Computed values

Task: estimate the PBEsol result for PdPtSi2 (P21/m).
Answer: lowest ω_opt(Γ) (< 0 if imaginary) 65.73 cm-1

Task: estimate the HSE06 result for As2Cu2KRb3 (Pm).
Answer: conduction-band effective mass 0.26 m_0

Q: What does r2SCAN give for AsGa6Sb5 (C222)?
A: The hole conductivity effective mass (directional harmonic mean) is 0.057 m_0.

Task: estimate the HSE06 result for Co5MoRuW (P1).
Answer: density of states within about 0.4 eV of the Fermi energy 0.484 states/eV per atom

Task: estimate the r2SCAN+rVV10 result for La3Se7Ta (Cmcm) (remark: doubtful: it includes the strain energy of another functional's geometry).
Answer: formation enthalpy -1.81 eV atom⁻¹

Q: What does HSE06 give for AlV3W2 (P4/mmm)?
A: The formation enthalpy is -0.16 eV atom⁻¹.

Q: What does BEEF-vdW give for Ag2NiSn (P4/nmm)?
A: The average volume per atom is 17.7 Å3/atom.

Q: What does PBEsol give for AsBaHMg (P4/nmm)?
A: The theoretical direct gap E_g,dir is 1.463 eV.

Task: estimate the MS-B86bl result for AuC2GeMo4 (P-6m2).
Answer: formation enthalpy -0.02 eV atom⁻¹

Q: What does vdW-DF3-opt2 give for Al4GaIr5 (P4/mmm) (shear strain of +1.5% between the [110] and [001] directions)?
A: The density of states within about 0.2 eV of the Fermi energy is 0.306 states/eV per atom.

Q: What does PBEsol+D3(BJ) give for HgInPTe (R3m)?
A: The density of states within about 0.2 eV of the Fermi energy is 0.044 states/eV per atom.

Task: estimate the r2SCAN result for Co3FePd3 (Cm).
Answer: density of states within about 0.2 eV of the Fermi energy 0.706 states/eV per atom, DOS spin polarization near E_F -63.86 % and largest single-site spin moment (m_max) 3.175 μB

Task: estimate the r2SCAN result for TiN (titanium mononitride) (F-43m).
Answer: ρ 4.267 g/cm³, mean nearest-neighbor separation 1.985 Å, cell length a 4.584 Å and min. NN distance for Ti 1.985 Å
Experiment gives TiN (Fm-3m) a density of 5.43 g/cm³ (theoretical (fully dense) value).

Q: What does sX-LDA give for As2CrSe6 (R3) (fixed CrP2Se6 cell)?
A: The net magnetic moment μ is 0.24 μB per atom.

Q: What does r2SCAN give for BaSrRu2O6 (Imm2) (+1.5% uniaxial strain along [001])?
A: The net magnetic moment μ is 0.40 μB per atom.

Q: What does PBEsol give for Co2FeMnNi (Fmm2) (+1.2% equibiaxial strain in (001))?
A: The density of states within about 0.2 eV of the Fermi energy is 1.504 states/eV per atom, the DOS spin polarization near E_F is -13.94 %, the largest single-site spin moment (m_max) is 2.230 μB, the energy difference ΔE with respect to the unstrained lattice is 3.793 meV/atom and the mean in-plane stress σ_∥ (positive = tensile) is 4.565 GPa.